formula, symmetry, method, remark, formation energy per atom [eV per atom]
Ag₆InSn, "P-6m2, #187", DFT (PBEsol), -, -0.06
rock-salt SnSb, Fm-3m, TM, -, -0.07
Co₈Sn, "I4/mmm, #139", r²SCAN+rVV10, -, 0.06
Zr2VSi2, P4/mbm, r2SCAN meta-GGA, -, -0.81
Cs₂Na₂ZrS₃Se, "P1, #1", SCAN, doubtful: it includes the strain energy of another functional's geometry, -1.55
IrAl₅, "Pmmm, #47", PET-OMat-S (machine-learned potential), -, -0.30
SrAl₂S₄ (strontium thioaluminate), "I422, #97", RPA@r²SCAN, -, -1.82
LiAgPbF₆, "P312, #149", BEEF-vdW, -, -2.04